| crystal | symmetry | case | method | result |
|---|---|---|---|---|
| SnPb4Se5 | R-3m, rhombohedral | (010)-oriented surface, thickness t = 6.4 Å | DFT (LDA) | electron work function 4.34 eV |
| YMoSe3 | P3m1 | sheet, 2 layers | PBE+D3(BJ) | cleaving energy 0.53 J m⁻² |
| Al8Cu2RuCo | I4/mmm, tetragonal | - | DFT (PBEsol) | density ρ 4.399 g/cm^3; average nearest-neighbor distance 2.462 Å; lattice parameter a 5.948 Å; cell parameter along the c axis 10.73 Å; avg. distance from Ru to its 10 NNs 2.542 Å; avg. distance from Co to its 10 NNs 2.496 Å |
| In4Sc4Cd4O15N | R3m | - | DFT (PBE) | calculated maximum bandgap in the neighbourhood of the Fermi energy 0.807 eV; calculated HOMO-LUMO gap 0.807 eV |
| VMo3S8 | Pmm2, orthorhombic | rhenium substitutional on molybdenum (site 1 of 3), substituted fraction x = 1/6 | vdW-DF-cx | N(E) within ~0.4 eV of E_F 0.283 states/eV per atom |
| VScSi4 | F222, orthorhombic | (110)-oriented surface, thickness t = 6.2 Å | DFT (r2SCAN) | N(E) within ~0.2 eV of E_F 0.636 states/eV per atom |
| Sc2AlN3 | Immm, orthorhombic | (001)-oriented surface, thickness t = 9.2 Å | DFT (PBE) | average nearest-neighbor distance 2.062 Å; film thickness measured between the outermost atomic centers 7.459 Å; closest atom–atom distance 1.963 Å |
| In2SeS | P63mc | sheet, 2 layers | r2SCAN+D3(BJ) | calculated energy gap 1.63 eV |